DFT results

Formula & Symmetry & Functional & r²SCAN bandgap excluding SOC [eV] \\
\hline
RbBiBeS3 & P21/m & DFT-r2SCAN & 2.22 \\
hexagonal Bi4 Ca1 O13 Si3 & P63, No. 173 & DFT-r2SCAN & 3.99 \\
monoclinic As1 Cl6 Fr1 & C2/c, No. 15 & DFT-r2SCAN & 1.59 \\
rhombohedral Ba1 Br1 P1 Sr1 & R3m, No. 160 & DFT-r2SCAN & 1.66 \\